First-principles data

r2SCAN+SOC gives the (0001) surface of Ti2Pt3Zn2 (space group R-3m) (13.2 Å film) a WF of 4.48 eV.
DFT (PBEsol) predicts that a (001)-oriented tetragonal PdIn4 surface (space group P4/nbm) (5.8 Å slab) (remark: doubtful: the k-mesh, or the interpolation on it, may be too coarse) has a WF of 4.18 eV.
vdW-DF2 predicts that a (100)-oriented orthorhombic MnNi5 surface (space group Cmmm) (5.2 Å slab) has a WF of 5.11 eV.
r2SCAN meta-GGA gives a (11-20)-oriented trigonal Ir2BiO6 surface (space group P-31m) (10.6 Å slab) (remark: not the ground state) a WF of 5.70 eV.
r2SCAN meta-GGA gives a (110)-oriented cubic Ca2PdAu surface (space group Fm-3m) (12.5 Å slab) a WF of 2.81 eV.
DFT (PBEsol) predicts that a (100)-oriented tetragonal Cu8Se surface (space group I4/mmm) (15.6 Å slab) (remark: doubtful: the cells may differ in a second way, such as a distortion that only some of them made, so their differences needn't come from the stated change) has a WF of 4.98 eV.
r2SCAN meta-GGA predicts that a (110)-oriented tetragonal CrNi5Zn4 surface (space group P4/mmm) (7.3 Å slab) has a WF of 4.65 eV.
DFT (PBEsol) gives a (100)-oriented orthorhombic Sc2Se surface (space group Pnma) (10.8 Å slab) a WF of 3.56 eV.
DFT-LDA gives the (11-20) surface of SrCu (space group R-3m) (8.5 Å film) a WF of 3.02 eV.
HSE06 hybrid DFT gives a (11-20) film of Sc4InAl (about 7 Å thick) (remark: doubtful: this k-mesh is coarse for a metal) a WF of 3.94 eV.
r2SCAN meta-GGA predicts that a (001)-oriented orthorhombic Au8In2Ge surface (space group Immm) (5.9 Å slab) (remark: doubtful) has a WF of 4.65 eV.
HSE06 hybrid DFT gives a (101)-oriented tetragonal Ca9In4 surface (space group I4/m) (14.7 Å slab) a WF of 2.64 eV.
BEEF-vdW predicts that a (11-20)-oriented rhombohedral NiSnBi surface (space group R-3m) (8.5 Å slab) has a WF of 4.49 eV.
r2SCAN+rVV10 predicts that the (010) surface of NiCu5Al6 (space group Cmmm) (18.5 Å film) (remark: doubtful: the k-mesh, or the interpolation on it, may be too coarse) has a WF of 4.72 eV.
MGGAC gives the (101) surface of CaNi4Si2 (space group I4/mcm) (10.1 Å film) (remark: doubtful: the cells may differ in a second way, such as a distortion that only some of them made, so their differences needn't come from the stated change) a WF of 3.62 eV.
HSEsol predicts that a (11-20)-oriented trigonal AuAg4In surface (space group P3m1) (7.4 Å slab) has a WF of 4.26 eV.